{"formula": "amorphous Be0.5Hf0.5O0.91N0.39 on monolayer MoS2", "xc": "r²SCAN with hybrid band edges", "remark": "a learned potential made the glass; this method failed its lab check", "electron tunneling barrier [eV]": 2.311, "hole tunneling barrier [eV]": 0.383}
{"formula": "Pd (111)–β-NaFeO2-type LiGaO₂ (010) interface", "xc": "r²SCAN+rVV10 with HSE06 band edges", "n-type Schottky barrier [eV]": 2.21}
{"formula": "ZrSe₃ (101) [P2₁/m]/CdGeAs₂ (100) [I-42d]", "xc": "r²SCAN+rVV10 with HSE06 band edges", "band offset VBM(ZrSe₃) − VBM(CdGeAs₂) [eV]": -0.70, "band offset CBM(ZrSe₃) − CBM(CdGeAs₂) [eV]": -0.21}
{"formula": "Ru(0001) on BaO-ended BaSnO3(001) (cubic perovskite structure)", "xc": "r²SCAN+rVV10", "remark": "this method failed a lab check: a work of adhesion's change between two substrates", "interfacial work of separation [J/m^2]": 0.82, "effective work of adhesion min(W_sep, 2γ_metal) [J/m^2]": 0.82, "contact angle (CA) [degrees]": 138}
{"formula": "crystalline W in contact with a-Al₂O₃, with 7 O/nm² at the interface", "xc": "r²SCAN with HSE06 band edges", "remark": "a learned potential made the glass; doubtful", "p-type Schottky barrier [eV]": 3.128}
{"formula": "Cmmm Ta5B6(010) on I4/mmm TaNi2(001)", "xc": "r²SCAN+rVV10", "smallest cross-interface atomic separation [Å]": 1.99}
{"formula": "P63/mmc Zr3Al3C5(0001) on P-4m2 InGaAs2(112) [zincblende (110)]", "xc": "r²SCAN+rVV10", "remark": "this method failed a lab check: work of separation", "interfacial work of separation [J/m^2]": 1.78}
{"formula": "Al₃Sc (111)–molybdenum disilicide-type WSi₂ (101) interface", "xc": "r²SCAN+rVV10", "interfacial work of separation [J/m^2]": 2.67, "effective work of adhesion min(W_sep, 2γ_metal) [J/m^2]": 2.67, "contact angle (CA) [degrees]": 39, "interfacial separation [Å]": 1.92}
{"formula": "TiCu on Si (111)", "xc": "r²SCAN", "specific interfacial energy [J/m^2]": 0.21}
{"formula": "Tl substituting for Ge or Si at the Ge/Si(111) heterointerface", "case": "1.95×10¹⁴ per cm²", "xc": "r²SCAN", "ΔE_seg (bulk Si → interface) [eV]": -0.32, "ΔE_seg (bulk Ge → interface) [eV]": 0.05, "impurity energy in bulk germanium relative to bulk silicon [eV]": -0.37}
{"formula": "Ga₀.₆₂₅Al₀.₃₇₅N/GaN heterojunction on ZnO(0001)", "xc": "HSE06 + SOC", "remark": "this method failed a lab check: barrier for holes", "band offset VBM(Al₀.₃₇₅Ga₀.₆₂₅N) − VBM(GaN) [eV]": -0.179}
{"formula": "Ir₃Si₄ (100) [Pnma] deposited on C (100) [Fd-3m]", "xc": "r²SCAN+rVV10", "smallest cross-interface atomic separation [Å]": 1.82}
{"formula": "crystalline Zr3TiN4 on amorphous Al2O3", "xc": "r²SCAN", "remark": "a learned potential made the glass; this method failed its lab check", "effective work function [eV]": 2.967}
{"formula": "InSe (0001) [P6₃/mmc] deposited on AlInAs₂ (100) [P-4m2] [zincblende (110)]", "xc": "r²SCAN+rVV10", "interfacial work of separation [J/m^2]": 0.20, "smallest cross-interface atomic separation [Å]": 3.44, "interface dipole (ID) [eV]": -0.02}
{"formula": "I41/amd Sn(100) on Pnma CaSc2O4(100)", "xc": "r²SCAN+rVV10", "remark": "this method failed a lab check: work of separation", "interfacial work of separation [J/m^2]": 0.76}
{"formula": "CdTe (110) [F-43m]/ZrO₂ (110) [Fm-3m]", "xc": "r²SCAN+rVV10 with HSE06 band edges", "band offset VBM(CdTe) − VBM(ZrO₂) [eV]": 2.59, "band offset CBM(CdTe) − CBM(ZrO₂) [eV]": -1.11}